When the Ti<sub>5</sub>Si<sub>4</sub> (001)/BaZrO<sub>3</sub> (100) interface is calculated with r²SCAN+rVV10, the shortest distance across the interface is 1.87 Å and the interface dipole Δ is 0.859 eV.
When CuAlTe<sub>2</sub> (001) contacted by Pd<sub>3</sub>Sn (100) is calculated with r²SCAN+rVV10 with HSE06 band edges (remark: this method failed a lab check: a barrier's change between two metals on one substrate), the φ<sub>Bn</sub> is 1.64 eV and the φ<sub>Bp</sub> is 0.475 eV.
When the BaMoO<sub>4</sub> (001)/SrTiO<sub>3</sub> (100) heterojunction is calculated with r²SCAN+rVV10 with HSE06 band edges, the valence-band offset (BaMoO<sub>4</sub> minus SrTiO<sub>3</sub>) is -1.38 eV and the conduction-band offset (BaMoO<sub>4</sub> minus SrTiO<sub>3</sub>) is 0.813 eV.
When the Ge (110)/YScO<sub>3</sub> (001) interface is calculated with r²SCAN+rVV10, the work per unit area to separate the interface into two free surfaces is 1.54 J/m2, the shortest distance across the interface is 1.93 Å and the interface dipole Δ is 1.41 eV.
We ran r²SCAN+rVV10 on the CaO (100)/TbN (100) interface and found that its work per unit area to separate the interface into two free surfaces is 2.22 J/m2, its shortest distance across the interface is 2.41 Å and its interface dipole Δ is -1.13 eV.
We ran r²SCAN+rVV10 on the FePd (100)/tetragonal ZrO<sub>2</sub> (100) interface and found that its shortest distance across the interface is 2.12 Å and its interface dipole Δ is 1.15 eV.
We ran r²SCAN on the (101) surface of Zr3P (space group Pnma) and found that its surface energy is 1.86 J/m2.
When the CaO (100)/SiO<sub>2</sub> (001) (P4<sub>1</sub>2<sub>1</sub>2) interface is calculated with r²SCAN+rVV10, the shortest distance across the interface is 1.69 Å and the interface dipole Δ is -3.95 eV.